Computed values

Q: What does DFT-r2SCAN give for Sr2VMoO6 (Fm-3m, #225)?
A: The ratio of the two largest principal plasma energies (smaller/larger) is 1, the integrated solar absorptance A_sol of an optically flat surface is 44 %, the light transmittance τv of a layer of thickness 200 nm under daylight illumination is 52 %, the Q_LSP (−ε′/ε″) at 555 nm is 0.00 and the optical reflectivity at a wavelength of 555 nm is 1 %.

Task: estimate the DFT-r2SCAN result for Mg4PdAu3 (Im-3m, #229).
Answer: ratio of the two largest principal plasma energies (smaller/larger) 1, integrated solar absorptance A_sol of an optically flat surface 16 % and a* − b* -12

Q: What does DFT-r2SCAN give for ScMg3Si4 (Pmm2, #25)?
A: The ratio of the two largest principal plasma energies (smaller/larger) is 0.65, the integrated solar absorptance A_sol of an optically flat surface is 46 %, the light transmittance τv of a layer of thickness 10 nm under daylight illumination is 30 %, the Q_LSP (−ε′/ε″) at 300 nm is 0.42, the optical reflectivity at a wavelength of 300 nm is 59 % and the difference in %R between polarizations (λ = 300 nm) is 12 points.

Task: estimate the DFT-r2SCAN result for La4InO3 (P6_3/mmc, #194).
Answer: ratio of the two largest principal plasma energies (smaller/larger) 1, integrated solar absorptance A_sol of an optically flat surface 38 %, light transmittance τv of a layer of thickness 10 nm under daylight illumination 49 %, Q_LSP (−ε′/ε″) at 633 nm 0.64, optical reflectivity at a wavelength of 633 nm 57 % and difference in %R between polarizations (λ = 633 nm) 16 points

Q: What does DFT-r2SCAN give for Ca4Mg13Al12 (I-43m, #217)?
A: The ratio of the two largest principal plasma energies (smaller/larger) is 1, the integrated solar absorptance A_sol of an optically flat surface is 26 %, the light transmittance τv of a layer of thickness 10 nm under daylight illumination is 12 %, the Q_LSP (−ε′/ε″) at 250 nm is 2.52, the optical reflectivity at a wavelength of 250 nm is 76 % and the difference in %R between polarizations (λ = 250 nm) is 0 points.

Q: What does DFT-r2SCAN give for CaAlN (P4/nmm, #129)?
A: The ratio of the two largest principal plasma energies (smaller/larger) is 1, the integrated solar absorptance A_sol of an optically flat surface is 48 %, the light transmittance τv of a layer of thickness 10 nm under daylight illumination is 62 %, the Q_LSP (−ε′/ε″) at 800 nm is 1.11, the optical reflectivity at a wavelength of 800 nm is 66 % and the difference in %R between polarizations (λ = 800 nm) is 56 points.

Q: What does DFT-r2SCAN give for Sc8Sb2TeSeI8 (P2/m, #10)?
A: The ratio of the two largest principal plasma energies (smaller/larger) is 0.87, the integrated solar absorptance A_sol of an optically flat surface is 70 %, the light transmittance τv of a layer of thickness 200 nm under daylight illumination is 4 %, the Q_LSP (−ε′/ε″) at 555 nm is 0.00, the optical reflectivity at a wavelength of 555 nm is 13 % and the difference in %R between polarizations (λ = 555 nm) is 10 points.

Q: What does DFT-r2SCAN give for InBi (I4_1md, #109)?
A: The ratio of the two largest principal plasma energies (smaller/larger) is 1, the integrated solar absorptance A_sol of an optically flat surface is 25 %, the light transmittance τv of a layer of thickness 10 nm under daylight illumination is 12 %, the Q_LSP (−ε′/ε″) at 633 nm is 0.62, the optical reflectivity at a wavelength of 633 nm is 75 % and the difference in %R between polarizations (λ = 633 nm) is 1 points.